Computed values

[transition-state theory on rev-vdW-DF2//r2SCAN+rVV10] non-crystalline HfO₂ with 6.7 surface OH groups per square nanometer, HfI4 adsorbed on a full inhibitor layer of butylphosphonic acid (bound by BuPO3H2 + OH* → PC4H10O3* + H2O; 3.3 per nm²), cell footprint 1.19 nm² (remark: not checked against measurements; one patch of a glass that a learned potential made; with estimated vibrations): log10 of the rate constant of molecular desorption in s⁻¹ (150 °C) = 12.8
[HSE06 hybrid DFT] quartz-type GeO₂, Al on the Ge site, lowest-energy structure taken separately for each charge (remark: the supercell may bias an open shell's anisotropy; not checked against measurements): lowest principal value of the elastic dipole (positive if it expands the crystal) (charge 0) = -1.1 eV, middle principal value of the elastic dipole (positive if it expands the crystal) (charge 0) = 0.5 eV, highest principal value of the elastic dipole (positive if it expands the crystal) (charge 0) = 3.2 eV